Calculated properties

## MnNi2Ga3 (P4/mmm), (110) facet, film 5.8 angstroms in thickness
HSE06 hybrid DFT results
electronic density of states near the Fermi level (within about 0.2 eV): 0.329 states/eV per atom
largest local magnetic moment (spin contribution): 4.361 μB

## Hf4InGeN2 (P-6m2), neutral In vacancy, 32-atom cell, from the pure elements
r2SCAN meta-GGA results
E_f: 2.4 eV

## V3Mo3Sb2 (R32)
r2SCAN meta-GGA results
unit-cell edge length a: 7.066 angstrom
lattice constant c: 8.635 angstrom

## HfZrTiTe6 (P3m1), Y substituting for Hf, 1 in 4
HSE06+D3(BJ) results
energy of substitution: -0.7 eV

## TlCuBiCl6 (C2), (100) facet, film 13.8 angstroms in thickness
GAM results
ionization energy: 6.6 eV

## TaCrAlC (P-6m2), (11-20) facet, film 7.4 angstroms in thickness
DFT (PBEsol) results
remark: doubtful
electronic density of states near the Fermi level (within about 0.2 eV): 0.671 states/eV per atom
electron spin polarization in an energy window around EF: 0.44 %
largest local magnetic moment (spin contribution): 1.567 μB

## In2Ga2S3Se3 (C2), (100) surface, 4.8 Å film
r2SCAN meta-GGA results
remark: doubtful: it includes the strain energy of another functional's geometry
γ_surf: 0.3 J/m^2

## ZnPbF6 (R-3), gold substituting for zinc (Au_Zn), substituted fraction x = 1/4
LDA+SOC results
remark: doubtful: the result may have an error that comes from the set-up or the analysis
calculated largest Eg near the Fermi energy: 0.930 eV

## Ni3Sn-type La3Al (P63/mmc), (0001) surface, 8.1 Å film
HSE06 hybrid DFT results
electronic density of states near the Fermi level (within about 0.2 eV): 0.942 states/eV per atom

## Ir3Si (I4/mcm), gallium substituting for iridium (Ga_Ir) (13-fold site), substituted fraction x = 1/24
r2SCAN meta-GGA results
unit-cell edge length a: 5.259 angstrom
lattice constant c: 7.984 angstrom
avg. dopant–NN distance (13 neighbors): 2.734 angstrom
volumetric strain based on volume per atom: 0.080 %

## SnPbSi6C4Ge4 (Amm2)
r2SCAN meta-GGA results
electronic density of states near the Fermi level (within about 0.4 eV): 0.228 states/eV per atom
mixing enthalpy with respect to Fmm2 SnSi3C2Ge2 and Fmm2 PbSi3C2Ge2: 0.725 meV/atom

## L10 NiCu
DFT (PBEsol) results
electronic density of states near the Fermi level (within about 0.4 eV): 1.543 states/eV per atom

## Y2IrGa3 (P63/mmc)
HSE06 hybrid DFT results
electronic density of states near the Fermi level (within about 0.4 eV): 0.229 states/eV per atom

## PbGeSi14C4 (P1)
r2SCAN meta-GGA results
mean interatomic distance between lead and its 4 nearest neighbouring atoms: 2.415 angstrom

## LaZn4 (Cmcm), (100) surface, 6.2 Å film
MACE-MPA-0 (machine-learned potential) results
γ_surf: 1.0 J/m^2

## Sb2AsS2 (C2/m), two-dimensional crystal, N = 2 layers
rVV10 results
ionization energy: 4.5 eV

## 2Ha-tantalum(IV) selenide, calcium substituting for tantalum (Ca_Ta), substituted fraction x = 1/8
r2SCAN meta-GGA results
electronic density of states near the Fermi level (within about 0.4 eV): 0.539 states/eV per atom

## Zr2AuC (P63/mmc), neutral carbon vacancy defect (v_C), 32-atom cell, μi = μi(pure element)
optB88-vdW results
remark: doubtful: it includes the strain energy of another functional's geometry
E_f: 2.6 eV

## BaLaAgS3 (Cmcm), antimony substituting for sulfur (Sb_S) (5-fold site), substituted fraction x = 1/18
SevenNet-l3i5 (machine-learned potential) results
energy of substitution: 2.6 eV

## Bi2Se3 (dibismuth triselenide) (R-3c), (0001) facet, film 6.5 angstroms in thickness
HSE06 hybrid DFT results
ionization energy: 5.2 eV

## BaSrAgCuO4 (Pmmm)
DFT-LDA results
mean atomic volume: 14 Å^3/atom

## In3N2P (Cc), neutral nitrogen-on-phosphorus antisite defect (N_P), 36-atom cell, μi = μi(pure element)
r2SCAN+D3(BJ) results
E_f: 0.5 eV

## MgCd3Zn2O6 (R3), neutral oxygen vacancy defect (v_O) (site 4 of 4), 24-atom cell, μi = μi(pure element)
r2SCAN meta-GGA results
E_f: 2.8 eV

## Ru4AlGe5 (Amm2)
r2SCAN meta-GGA results
mean interatomic distance between germanium and its 14 nearest neighbouring atoms: 2.832 angstrom

## SrScSb (P4/nmm)
DFT (PBEsol) results
K0: 43 GPa

## Tl2Se2O5 (P1), neutral oxygen vacancy defect (v_O) (site 2 of 5), simulation box of 27 atoms
HSE06 hybrid DFT results
mean outward displacement of first-shell atoms from the defect site: -0.275 angstrom
displacement d_max of the most displaced host atom: 0.931 angstrom

## β-Nb2C (P-31m), Ti substituting for Nb, 1 in 18
DFT-LDA results
electronic density of states near the Fermi level (within about 0.4 eV): 0.550 states/eV per atom

## Zr2FePtAs2 (I-42d)
HSE06 hybrid DFT results
calculated band gap Eg: 1.6 eV

## Sc3AsTe3 (P21/m)
MS-PBEl results
remark: doubtful: it includes the strain energy of another functional's geometry
E_form: -1.3 eV/atom

## Pt3Sn4 (R-3m), neutral tin vacancy defect (v_Sn) (6-fold site), tin-rich, 28 atoms/cell
LAK results
remark: doubtful: it includes the strain energy of another functional's geometry
E_f: 1.3 eV

## Y4PtSe2S (P2/m), lanthanum substituting for yttrium (La_Y) (next to 2 Pt, 1 S and 3 Se), substituted fraction x = 1/16
DFT (PBEsol) results
energy of substitution: 0.0 eV

## BaMgAsH (P3m1)
SevenNet-0 (machine-learned potential) results
mean atomic volume: 23 Å^3/atom